Calculated properties

crystal & space group & case & theory & remark & result \\
\hline
PdCu$_{6}$Zn & P$\bar{6}$m2, No. 187 & Sn-for-Zn substitution (SnZn), 1 in every 6 substituted & DFT-PBEsol & - & substitution energy 0.17 eV \\
TiWMn$_{4}$ & F$\bar{4}$3m, No. 216 & neutral H in an interstitial position (H$_\text{i}$), 24-atom cell, chemical potentials of the pure elements & DFT (LDA) & doubtful: it includes the strain energy of another functional's geometry & energy of formation -0.16 eV \\